{"compound": "the first intermediate in the aqueous oxidation of the Ga-As bond of Ga(OH)2(H2O)-AsH2 (a cluster model of GaAs) by H2O2", "system": "3 further explicit waters, etchant at 1 mol/L, multistep oxidation; at this point: with the bond whole and no new group other than water on the metal after the oxidant has split", "method": "ωB97M-V/SMD//B3LYP-D4", "Ga-As Wiberg bond order (bond to the leaving group)": 0.72, "intrinsic atomic orbital charge on the central Ga [e]": 1.17, "intrinsic atomic orbital charge on the leaving As [e]": 0.86}
{"compound": "intermediate in the aqueous cleavage of the Ga-As bond of Ga(OH)2(H2O)-AsH2 (a cluster model of GaAs) by water", "system": "6 further explicit waters, in pure water, hydrolysis; at this point: with the bond whole and no new group other than water on the metal", "method": "ωB97M-V/SMD//B3LYP-D4", "Ga-As Wiberg bond order (bond to the leaving group)": 0.40, "intrinsic atomic orbital charge on the central Ga [e]": 1.21, "intrinsic atomic orbital charge on the leaving As [e]": 0.28}
{"compound": "first intermediate in the aqueous oxidation of the Ga-As bond of Ga(OH)2(H2O)-AsH2 (a cluster model of GaAs) by H2O2 with H3O⁺", "system": "3 further explicit waters, etchant at 1 mol/L, its parts already together, multistep oxidation; at this point: with the bond whole and no new group other than water on the metal after the oxidant has split", "method": "ωB97M-V/SMD//B3LYP-D4", "Ga-As Wiberg bond order (bond to the leaving group)": 0.77, "intrinsic atomic orbital charge on the central Ga [e]": 1.18, "intrinsic atomic orbital charge on the leaving As [e]": 0.90}
{"compound": "aqueous GaCl2(H2O)-AsH2", "system": "before any attack on the bond shown by the dash", "method": "ωB97M-V/SMD//B3LYP-D4", "Ga-As Wiberg bond order (bond to the leaving group)": 0.99, "intrinsic atomic orbital charge on the central Ga [e]": 0.76, "intrinsic atomic orbital charge on the leaving As [e]": -0.07, "HOMO energy [eV]": -9.093, "LUMO energy (may be a diffuse state) [eV]": 0.438}
{"compound": "Ga(OH)₂(H₂O)–AsH₂ in aqueous solution", "system": "before the bond indicated by the dash is attacked", "method": "ωB97M-V/SMD//B3LYP-D4", "Ga-As Wiberg bond order (bond to the leaving group)": 0.95, "intrinsic atomic orbital charge on the central Ga [e]": 1.08, "intrinsic atomic orbital charge on the leaving As [e]": -0.14, "HOMO energy [eV]": -8.891, "LUMO energy (may be a diffuse state) [eV]": 0.555}
{"compound": "second intermediate in Ga–As bond cleavage of GaCl₂(H₂O)-AsH₂ (GaAs cluster model) by H₃PO₄ in water", "system": "3 further explicit waters, etchant at 1 mol/L, a path on which the metal first binds the new group; at this point: with the bond whole and a new group other than water on the metal", "method": "ωB97M-V/SMD//B3LYP-D4", "Ga-As Wiberg bond order (bond to the leaving group)": 0.75, "intrinsic atomic orbital charge on the central Ga [e]": 0.86, "intrinsic atomic orbital charge on the leaving As [e]": 0.44}
{"compound": "second intermediate in Ga–As bond cleavage of Ga(OH)₂(H₂O)-AsH₂ (GaAs cluster model) by H₃PO₄ in water", "system": "1 further explicit water, etchant at 1 mol/L, a path on which the metal first binds the new group; at this point: with the bond whole and a new group other than water on the metal", "method": "ωB97M-V/SMD//B3LYP-D4", "Ga-As Wiberg bond order (bond to the leaving group)": 0.74, "intrinsic atomic orbital charge on the central Ga [e]": 1.21, "intrinsic atomic orbital charge on the leaving As [e]": 0.43}